Task: estimate the r²SCAN result for migration of the Br interstitial in wurtzite OZn (P6₃mc, no. 186) (path: the lowest for long-range travel, charge -1) (remark: a rival form or path lies close; not checked against measurements).
Answer: migration barrier at a hydrostatic volumetric strain of -1.5% 0.731 eV, migration barrier at a hydrostatic volumetric strain of +1.5% 0.886 eV, migration energy at +2% biaxial strain in the (001) plane 0.769 eV, Em under [100] uniaxial stress at -1% strain (most favourable orientation) 0.801 eV and Em under [100] uniaxial stress at +1% strain (most favourable orientation) 0.801 eV

Q: What does r²SCAN give for Mn migration by the interstitial mechanism in rhombohedral LaAlO3 (R-3c) (path: the lowest for long-range travel along one line, charge 0) (remark: rough, as the host's stress is far from linear; a rival form or path lies close; the supercell may bias an open shell's anisotropy; not checked against measurements)?
A: The migration barrier at a hydrostatic volumetric strain of -1.5% is 2.322 eV, the migration barrier at a hydrostatic volumetric strain of +1.5% is 2.148 eV, the migration energy at +2% biaxial strain in the (001) plane is 1.817 eV and the Em under [100] uniaxial stress at +1% strain (most favourable orientation) is 2.015 eV.

Q: What does r²SCAN give for Ga migration by the interstitial mechanism in ZrSiO4 (I41/amd) (path: the lowest for long-range travel along one line, charge +3) (remark: not checked against measurements)?
A: The migration barrier at a hydrostatic volumetric strain of -1.5% is 0.323 eV, the migration barrier at a hydrostatic volumetric strain of +1.5% is 0.250 eV, the migration energy at -2% biaxial strain in the (001) plane is 0.403 eV, the migration energy at +2% biaxial strain in the (001) plane is 0.180 eV, the Em under [100] uniaxial stress at -1% strain (most favourable orientation) is 0.365 eV and the Em under [100] uniaxial stress at +1% strain (most favourable orientation) is 0.313 eV.

Task: estimate the r²SCAN result for diffusion of P-site As via P vacancies in 3C-GaP (path: the lowest for long-range travel, charge +1) (remark: a rival form or path lies close; not checked against measurements).
Answer: migration barrier at a hydrostatic volumetric strain of -1.5% 2.894 eV, migration barrier at a hydrostatic volumetric strain of +1.5% 2.814 eV, lowest migration barrier over all orientations under -2% biaxial strain in the (001) plane 2.499 eV, lowest migration barrier over all orientations under +2% biaxial strain in the (001) plane 2.570 eV, Em under [110] uniaxial stress at -1% strain (most favourable orientation) 2.792 eV and Em under [110] uniaxial stress at +1% strain (most favourable orientation) 2.774 eV

Q: What does PBEsol give for diffusion of Ag-site Cr via Ag vacancies in Ag (Fm3̄m, no. 225) (path: the lowest for long-range travel) (remark: a rival form or path lies close; this method missed its lab check)?
A: The migration barrier at a hydrostatic volumetric strain of -1.5% is 0.842 eV, the migration barrier at a hydrostatic volumetric strain of +1.5% is 0.779 eV, the lowest migration barrier over all orientations under -2% biaxial strain in the (111) plane is 0.846 eV, the lowest migration barrier over all orientations under +2% biaxial strain in the (111) plane is 0.726 eV, the Em under [100] uniaxial stress at -1% strain (most favourable orientation) is 0.785 eV and the Em under [100] uniaxial stress at +1% strain (most favourable orientation) is 0.753 eV.

Task: estimate the r²SCAN result for In migration by the interstitial mechanism in α-quartz GeO2 (P3121) (path: the lowest for long-range travel along one line, charge +3) (remark: a rival form or path lies close; an unconfirmed saddle; not checked against measurements).
Answer: migration barrier at a hydrostatic volumetric strain of -1.5% 0.430 eV, migration barrier at a hydrostatic volumetric strain of +1.5% 0.435 eV, migration energy at -2% biaxial strain in the (001) plane 0.421 eV, migration energy at +2% biaxial strain in the (001) plane 0.395 eV, Em under [100] uniaxial stress at -1% strain (most favourable orientation) 0.450 eV and Em under [100] uniaxial stress at +1% strain (most favourable orientation) 0.403 eV